Calculated properties

compound & space group & system & theory & remark & mean electron mass [m_e] & experiment \\
\hline
Sc$_2$Ga$_2$SnO$_8$ (scandium gallium tin oxide) & C2/m & - & DFT (r2SCAN) & - & 0.41 & - \\
C$_{10}$H$_{15}$N$_3$S$_8$ & P1 & - & HSE06+D3 & doubtful & 2.89 & - \\
HfTi$_2$Pt$_4$Sb$_4$ (hafnium titanium platinum antimonide) & Aem2 & - & DFT (r2SCAN) & - & 0.98 & - \\
SnSi3O8 & Immm & -0.75% uniaxial strain along [100] & DFT (PBEsol) & - & 0.35 & - \\
GeC & P3m1 & external pressure of 4 GPa & DFT (PBEsol) & - & 0.46 & - \\
hexagonal La2O3 & P-3m1 & - & WC & doubtful & 1.34 & - \\
C$_3$H$_5$NSe$_2$ & P$\bar{1}$ & cell parameters taken from C$_3$H$_5$NS$_2$ & rVV10 & doubtful & 2.96 & - \\
SbNO & I2$_1$2$_1$2$_1$ & -1.5% strain applied along the [001] axis & MS2 & - & 0.47 & - \\
C$_7$H$_7$FO$_4$ & P$\bar{1}$ & - & r2SCAN+D4 & doubtful & 4.15 & - \\
Sn$_2$SeTe & - & 2D form & rMS-RPBEl & doubtful & 0.11 & - \\
C$_{12}$H$_{12}$P$_2$S$_2$ & P$\bar{1}$ & external pressure of 3 GPa & r2SCAN+D3(BJ) & - & 1.25 & - \\
Cu3AgNb4O12 & P1 & at 2.5 GPa & DFT (PBEsol) & - & 0.97 & - \\
Na$_2$CN$_2$ & C2/m & +1% isotropic strain within the (001) plane & TASK & - & 0.67 & - \\
Ba$_2$BO$_3$Br & P321 & - & AM05 & - & 0.49 & - \\
zincblende SiGe & - & -1% strain applied along the [001] axis & DFT-LDA & - & 0.26 & - \\
zircon-type HfSiO$_4$ & - & +1.5% strain applied along the [110] axis & DFT (PBEsol) & doubtful & 1.53 & - \\
CSe2 & R-3m & - & rVV10 & - & 1.28 & - \\
rutile SnO2 & P42/mnm & -2.25% biaxial strain in the (100) plane & DFT (r2SCAN) & - & 0.23 & unstrained SnO2 (P42/mnm): electron mass = 0.3 m_e (density-of-states) \\
C$_{22}$H$_{15}$F$_2$O$_6$P & P1 & - & r2SCAN+D3(BJ) & doubtful & 6.39 & - \\
C$_2$H$_7$N$_3$S$_2$ & P$\bar{1}$ & external pressure of 1 GPa & PBEsol+D3 & - & 1.52 & - \\
Zn$_4$SSe$_3$ & Amm2 & - & DFT (r2SCAN) & - & 0.14 & - \\
GeI$_2$ & P6$_3$mc & cell parameters taken from GeAt$_2$ & r2SCAN+rVV10 & - & 0.32 & - \\
Ba$_2$PbTe$_3$ (barium lead telluride) & P$\bar{3}$m1 & - & DFT (r2SCAN) & - & 0.30 & - \\
C$_4$H$_6$I$_2$N$_2$Zn & Cmcm & external pressure of 2 GPa & DFT-LDA & doubtful & 2.23 & - \\